Calculated properties

hexagonal Mo2Ga2C (#194), +1.6% uniaxial deformation along [0001], cell otherwise fixed / optPBE-vdW / electronic density of states near the Fermi level (within about 0.2 eV) 0.439 states/eV per atom / energy relative to the unstrained structure 3.713 meV per atom / σ (uniaxial, tension positive) 4.891 GPa
hexagonal TiVGe (#189), in the TiCoGe lattice / GGA-PBEsol / electronic density of states near the Fermi level (within about 0.2 eV) 1.064 states/eV per atom